Calculated properties

Crystal  Case  Theory  Remark  Ionization potential (IP) [eV]
ordered GeS1.5Se0.5  2D slab  r²SCAN  doubtful  6.07